According to HSE06 on r2SCAN geometries, an O atom (bonded to 1 In and 3 Zn; 3.88 Å from the defect) at interstitial H (charge -1; as a hydroxyl; nearest metals In at 2.3 Å, Zn at 2.5 Å, In at 2.5 Å, In at 2.7 Å and Zn at 3.0 Å) in a-In–Ga–Zn–O with cation ratio In:Ga:Zn = 5:1:3 (remark: such values missed their lab check; a learned potential made the glass; metals trap two of the electrons, and in HSE06 such forms are almost never as stable as charge +1; includes a lasting rearrangement of the glass) has a ¹⁷O C_Q of 3.72 MHz.

According to DFT-r2SCAN, an O atom (bonded to 3 Ga at 1.82 to 1.95 Å) (the higher in coupling of 2 such) in a-Ga-Zn-O (cation ratio Ga:Zn = 5:1) (non-defective cell, melt-quench realization 3) (remark: such values missed their lab check; a learned potential made the glass) has a ¹⁷O C_Q of 6.07 MHz and an asymmetry η_Q of the quadrupole coupling tensor of 0.43.

At the DFT-r2SCAN level, an O atom (bonded to 3 Ga; 1.53 Å from the defect) at interstitial H (charge -1; as a hydroxyl; nearest metals Ga at 2.4 Å, Ga at 2.4 Å, Ga at 2.6 Å, Ga at 2.6 Å and Ga at 2.6 Å) in a-Ga₂O₃ (remark: such values missed their lab check; a learned potential made the glass; metals trap two of the electrons; includes a lasting rearrangement of the glass) shows a ¹⁷O C_Q of 3.88 MHz and an asymmetry η_Q of the quadrupole coupling tensor of 0.39.

At the HSE06 on r2SCAN geometries level, an O atom (bonded to 1 In and 2 Ga; to 2 In and 2 Ga without the defect; 2.63 Å from the defect) at interstitial H (charge +1; as a hydroxyl; nearest metals Ga at 2.4 Å, Zn at 2.4 Å, Zn at 2.6 Å, In at 2.6 Å and In at 2.7 Å) in amorphous In-Ga-Zn oxide (In:Ga:Zn = 3:2:1) (remark: such values missed their lab check; a learned potential made the glass) shows a ¹⁷O C_Q of 5.23 MHz.

At the LAK on r2SCAN geometries level, an O atom (bonded to 4 In; 1.70 Å from the defect) at interstitial H (charge +1; as a hydroxyl; nearest metals Zn at 2.2 Å, In at 2.6 Å, In at 2.7 Å, In at 2.7 Å and In at 2.9 Å) in amorphous In-Zn oxide (In:Zn = 1:1) (remark: such values missed their lab check; a learned potential made the glass; the sign means little, as η is near 1) shows a ¹⁷O C_Q of 1.45 MHz.

According to LAK on r2SCAN geometries, an O atom (bonded to 2 In and 1 Ga; 3.88 Å from the defect) at interstitial H (charge -1; as H on metal; nearest metals In at 1.8 Å, Ga at 1.9 Å, Ga at 2.6 Å, In at 2.7 Å and Ga at 3.2 Å) in a-In-Ga-O (cation ratio In:Ga = 1:2) (remark: such values missed their lab check; a learned potential made the glass; usually not the lowest form at this charge) has a ¹⁷O C_Q of 5.87 MHz.

At the HSE06 on r2SCAN geometries level, an O atom (bonded to 2 In and 2 Ga; 3.53 Å from the defect) at an O vacancy holding one H (charge +1; as H on metal; the missing O was bonded to 2 In and 2 Ga; nearest metals Ga at 2.1 Å, In at 2.2 Å, Ga at 2.4 Å, In at 2.9 Å and In at 3.4 Å) in amorphous In-Ga oxide (In:Ga = 1:1) (remark: such values missed their lab check; a learned potential made the glass; the structure isn't a minimum in HSE06) shows a ¹⁷O C_Q of -3.42 MHz.

At the DFT-r2SCAN level, an O atom (bonded to 2 Ga and 1 Zn; 3.21 Å from the defect) at an O vacancy holding two H (charge 0; as two H on metals; the missing O was bonded to 2 Ga and 2 Zn; nearest metals Ga at 2.2 Å, Ga at 2.4 Å, Zn at 2.5 Å, Zn at 2.6 Å and Ga at 3.6 Å) in a-Ga-Zn-O (cation ratio Ga:Zn = 2:1) (remark: such values missed their lab check; a learned potential made the glass) shows a ¹⁷O C_Q of 5.16 MHz and an asymmetry η_Q of the quadrupole coupling tensor of 0.41.